When RbTlO2 (space group R-3m) is calculated with r2SCAN, the minimum Tl–O interatomic distance is 2.33 Å and the minimum Rb–O interatomic distance is 2.85 Å. We ran r²SCAN+U on MgV4O10 (space group Amm2) and found that its minimum V–O interatomic distance is 1.56 Å and its minimum Mg–O interatomic distance is 2.02 Å. When SrSn3O4 (space group P-62c) is calculated with r2SCAN, the minimum Sn–O interatomic distance is 2.07 Å and the minimum Sr–O interatomic distance is 2.76 Å. When alpha-NaCoO2 is calculated with r²SCAN+U, the minimum Co–O interatomic distance is 1.94 Å and the minimum Na–O interatomic distance is 2.31 Å. When CuAlGeTe4 (space group I-4) is calculated with r²SCAN+rVV10, the minimum Cu–Te interatomic distance is 2.58 Å, the minimum Ge–Te interatomic distance is 2.62 Å and the minimum Al–Te interatomic distance is 2.63 Å. When BaHBr (space group P4/nmm) is calculated with r²SCAN+rVV10, the minimum Ba–H interatomic distance is 2.67 Å and the minimum Ba–Br interatomic distance is 3.38 Å. When Ta2MoSeS5 (space group Cm) is calculated with r²SCAN+rVV10, the minimum Mo–S interatomic distance is 2.43 Å, the minimum Ta–S interatomic distance is 2.45 Å and the minimum Mo–Se interatomic distance is 2.55 Å. When Sc2TeSe (space group R3m) is calculated with r2SCAN, the minimum Sc–Se interatomic distance is 2.68 Å and the minimum Sc–Te interatomic distance is 2.95 Å. We ran r²SCAN+U on Y2MnCrO6 (space group P21/c) and found that its minimum Mn–O interatomic distance is 1.90 Å, its minimum Cr–O interatomic distance is 1.97 Å and its minimum Y–O interatomic distance is 2.23 Å. We ran r²SCAN+rVV10 on KPrSiS4 (space group P21) and found that its minimum Si–S interatomic distance is 2.09 Å, its minimum Pr–S interatomic distance is 2.87 Å and its minimum K–S interatomic distance is 3.22 Å. When Ag2MnTeO6 (space group R3) is calculated with r²SCAN+U, the minimum Mn–O interatomic distance is 1.91 Å, the minimum Te–O interatomic distance is 1.93 Å and the minimum Ag–O interatomic distance is 2.36 Å. When TbBS3 (space group Pna21) is calculated with r2SCAN, the minimum B–S interatomic distance is 1.80 Å and the minimum Tb–S interatomic distance is 2.78 Å. When Ba2Ag2AsP (space group P-6m2) is calculated with r²SCAN+rVV10, the minimum Ag–As interatomic distance is 2.63 Å, the minimum Ag–P interatomic distance is 2.63 Å and the minimum Ba–P interatomic distance is 3.42 Å. We ran r²SCAN+rVV10 on AgCd2InS4 (space group Cm) and found that its minimum In–S interatomic distance is 2.42 Å, its minimum Cd–S interatomic distance is 2.48 Å and its minimum Ag–S interatomic distance is 2.51 Å. When spinel MgSc2Te4 is calculated with r²SCAN+rVV10, the minimum Mg–Te interatomic distance is 2.76 Å and the minimum Sc–Te interatomic distance is 2.93 Å. We ran r2SCAN on MgRuO4 (space group Pnc2) and found that its minimum Ru–O interatomic distance is 1.84 Å and its minimum Mg–O interatomic distance is 2.01 Å.